First-principles data

When Al replacing Ir at an asymmetric grain boundary of CsCl-type IrAl (Σ = 75, boundary planes (3 -4 0) and (2 -11 10), misorientation angle 52.2°) (lowest-energy configuration found, 5.95 antisites/nm²) is calculated with PBEsol (remark: not checked against measurements; a lower structure may exist), the average ΔE_seg per antisite with respect to substitution in bulk IrAl (negative values favor segregation) is -1.79 eV.